DFT results

At the rev-vdW-DF2 level, the reaction Mo(cyclo[C(CHCH3)CHCHCHCHCH])(PhEt)* → Mo(PhEt)* + cyclo[C(CHCH3)CHCHCHCHCH]* on Mo(110) (PhEt: ethylbenzene) (remark: the barrier may be far too high, as the path may not begin at the reactant's lowest pose) shows a stretched Mo-C bond length in the TS geometry (bond breaking) of 2.95 Å, a magnitude of the TS imaginary frequency with the slab atoms held fixed of 72 cm-1, a net adsorbate charge at the transition state from Bader analysis of -1.26 e and a ZPE(TS) − ZPE(reactant state) of 0.09 eV.